Calculated properties

Formula, Case, Theory, Hirshfeld spin population on the trimethylamine ligand
gaseous NiCl2(NMe3)⁻, "doublet, anion of: dichloro(trimethylamine)nickel", ωB97X-D3(BJ), 0.03